{"formula": "Ta-Au-Al compound Ta2AuAl", "sg": "P4/mmm, No. 123", "xc": "BEEF-vdW", "remark": "without LO-TO splitting", "top zone-centre optical mode [cm^-1]": 349}
{"formula": "Mg2Sc2Pt3", "sg": "R-3m", "xc": "SevenNet-0 (machine-learned potential)", "remark": "without LO-TO splitting", "top zone-centre optical mode [cm^-1]": 261}
{"formula": "BaCaCu2Si2 (barium calcium copper silicide)", "sg": "P-3m1, No. 164", "xc": "AM05", "remark": "without LO-TO splitting", "top zone-centre optical mode [cm^-1]": 303}
{"formula": "BaPdO3 (barium palladium oxide)", "sg": "P6_3mc, No. 186", "xc": "PBEsol", "remark": "without LO-TO splitting", "top zone-centre optical mode [cm^-1]": 600}
{"formula": "In5GaP6 (indium gallium phosphide)", "sg": "C2, No. 5", "xc": "PBEsol", "remark": "without LO-TO splitting", "top zone-centre optical mode [cm^-1]": 348}
{"formula": "CaYAgS3 (calcium yttrium silver sulfide)", "sg": "P2_1/m, No. 11", "xc": "PBEsol", "remark": "without LO-TO splitting", "top zone-centre optical mode [cm^-1]": 299}
{"formula": "Au3In3Sb (gold indium antimonide)", "sg": "R-3, No. 148", "xc": "MACE-MPA-0 (machine-learned potential)", "remark": "without LO-TO splitting", "top zone-centre optical mode [cm^-1]": 133}
{"formula": "Hf2SnS4Se2", "sg": "Cm, No. 8", "xc": "PET-MAD-S 1.6+D3(BJ) (machine-learned potential)", "remark": "without LO-TO splitting", "top zone-centre optical mode [cm^-1]": 324}
{"formula": "Ta-Pd-Zn compound TaPdZn2", "sg": "P4/mmm, No. 123", "xc": "PBEsol", "remark": "without LO-TO splitting", "top zone-centre optical mode [cm^-1]": 222}
{"formula": "TaTe5 (tantalum telluride)", "sg": "Cmcm, No. 63", "xc": "rVV10", "remark": "without LO-TO splitting", "top zone-centre optical mode [cm^-1]": 187}
{"formula": "Cs2GeI4", "sg": "I4/mmm", "xc": "PBEsol", "remark": "without LO-TO splitting", "top zone-centre optical mode [cm^-1]": 91}
{"formula": "Co-Ni-Cu compound CoNi2Cu", "sg": "R-3m, No. 166", "xc": "EAM (force field)", "remark": "without LO-TO splitting", "top zone-centre optical mode [cm^-1]": 312}
{"formula": "ordered Hf0.25Ti1.75N", "sg": "Imm2, No. 44", "xc": "PBEsol", "remark": "without LO-TO splitting", "top zone-centre optical mode [cm^-1]": 646}
{"formula": "SrAg2GaSi", "sg": "I4mm", "xc": "PET-OMat-S (machine-learned potential)", "remark": "without LO-TO splitting", "top zone-centre optical mode [cm^-1]": 265}
{"formula": "Mg2Zn3Se5", "sg": "I-4m2", "xc": "PET-MAD-S 1.6 (machine-learned potential)", "remark": "without LO-TO splitting", "top zone-centre optical mode [cm^-1]": 346}
{"formula": "Co-Pt compound Co5Pt2", "sg": "C2/m, No. 12", "xc": "MACE-MPA-0 (machine-learned potential)", "remark": "without LO-TO splitting", "top zone-centre optical mode [cm^-1]": 216}
{"formula": "V3Au2", "sg": "I4/mmm", "xc": "PET-MAD-S 1.6 (machine-learned potential)", "remark": "without LO-TO splitting", "top zone-centre optical mode [cm^-1]": 319}
{"formula": "K2SrZn2S4", "sg": "C2/m", "xc": "PET-OMat-S (machine-learned potential)", "remark": "without LO-TO splitting", "top zone-centre optical mode [cm^-1]": 313}
{"formula": "Ti-Pd-Al compound TiPdAl", "sg": "P6_3/mmc, No. 194", "xc": "EAM (force field)", "remark": "without LO-TO splitting", "top zone-centre optical mode [cm^-1]": 289}
{"formula": "Mo2PtC (molybdenum platinum carbide)", "sg": "P-3m1, No. 164", "xc": "PBEsol", "remark": "without LO-TO splitting", "top zone-centre optical mode [cm^-1]": 684}
{"formula": "Ta-W-Mo compound TaW5Mo6", "sg": "Immm, No. 71", "xc": "PBEsol", "remark": "without LO-TO splitting", "top zone-centre optical mode [cm^-1]": 265}
{"formula": "ordered K2.5Li0.5Sb", "sg": "R-3m, No. 166", "xc": "PET-OMAD-S+D3(BJ) (machine-learned potential)", "remark": "without LO-TO splitting", "top zone-centre optical mode [cm^-1]": 506}
{"formula": "SrLaPt2P2 (strontium lanthanum platinum phosphide)", "sg": "P-3m1, No. 164", "xc": "MACE-MPA-0 (machine-learned potential)", "remark": "without LO-TO splitting", "top zone-centre optical mode [cm^-1]": 248}
{"formula": "Ti-Cr-Rh compound Ti5CrRh4", "sg": "P4/mmm, No. 123", "xc": "PBEsol", "remark": "without LO-TO splitting", "top zone-centre optical mode [cm^-1]": 320}